Calculations on Sr3LaRh8 (R3m) with r²SCAN yield an average volume of strontium atoms by Bader partitioning of 16.4 Å³, an average volume of lanthanum atoms by Bader partitioning of 20.0 Å³ and an average volume of rhodium atoms by Bader partitioning of 19.7 Å³.
Calculations on Rb2LiYCl6 (P2_1/c) with r2SCAN+rVV10 yield an average volume of rubidium atoms by Bader partitioning of 28.1 Å³, an average volume of lithium atoms by Bader partitioning of 3.6 Å³, an average volume of yttrium atoms by Bader partitioning of 13.6 Å³ and an average volume of chlorine atoms by Bader partitioning of 32.5 Å³.
With r²SCAN, we obtain for LuPtAl (Pnma) an average volume of lutetium atoms by Bader partitioning of 14.5 Å³, an average volume of platinum atoms by Bader partitioning of 33.1 Å³ and an average volume of aluminum atoms by Bader partitioning of 8.5 Å³.
Calculations on Sr3AgAl3Ge2 (P-62m) with r²SCAN yield an average volume of strontium atoms by Bader partitioning of 18.9 Å³, an average volume of silver atoms by Bader partitioning of 29.1 Å³, an average volume of aluminum atoms by Bader partitioning of 20.3 Å³ and an average volume of germanium atoms by Bader partitioning of 33.7 Å³.
With r²SCAN, we obtain for Mn (I-43m) an average volume of manganese atoms by Bader partitioning of 14.3 Å³.
Calculations on Rb3CoRh2Se6 (C2/m) with r²SCAN yield an average volume of rubidium atoms by Bader partitioning of 26.2 Å³, an average volume of cobalt atoms by Bader partitioning of 11.2 Å³, an average volume of rhodium atoms by Bader partitioning of 16.6 Å³ and an average volume of selenium atoms by Bader partitioning of 26.6 Å³.
Calculations on V6MnRh (Amm2) with r²SCAN yield an average volume of vanadium atoms by Bader partitioning of 11.5 Å³, an average volume of manganese atoms by Bader partitioning of 14.8 Å³ and an average volume of rhodium atoms by Bader partitioning of 19.6 Å³.
With r2SCAN+rVV10, we obtain for CsKAgI3 (P2_1/m) an average volume of cesium atoms by Bader partitioning of 39.9 Å³, an average volume of potassium atoms by Bader partitioning of 22.2 Å³, an average volume of silver atoms by Bader partitioning of 23.7 Å³ and an average volume of iodine atoms by Bader partitioning of 54.6 Å³.